Simulation summary

| Compound | Symmetry | Method | B0 [GPa] |
|---|---|---|---|
| tetragonal Ti2Ni2Cu2InAl | P-4m2, #115 | r²SCAN | 157 |